When Sc on Si's site next to interstitial O in 4H-SiC [P63mc] (in its lowest form at each charge) is calculated with DFT-HSE06 (remark: the spin is unsure; not checked against measurements), the lowest principal value of the elastic dipole (positive if it expands the crystal) (charge +1, Fermi level at the valence band top) is 6.8 eV, the middle principal value of the elastic dipole (positive if it expands the crystal) (charge +1, Fermi level at the valence band top) is 27.3 eV and the highest principal value of the elastic dipole (positive if it expands the crystal) (charge +1, Fermi level at the valence band top) is 43.1 eV.
We ran DFT-r2SCAN on gallium-site lithium complexed with gallium-site manganese in wurtzite GaN [P6$_3$mc] (energetically preferred configuration in each charge state) (remark: not checked against measurements) and found that its lowest principal value of the elastic dipole (positive if it expands the crystal) (charge -2, Fermi level at the valence band top) is -0.1 eV, its middle principal value of the elastic dipole (positive if it expands the crystal) (charge -2, Fermi level at the valence band top) is 3.4 eV and its highest principal value of the elastic dipole (positive if it expands the crystal) (charge -2, Fermi level at the valence band top) is 6.9 eV.